DFT results

BaBi2O4 [I4/mmm] by r2SCAN+rVV10 => net magnetic moment 0.0 μB/atom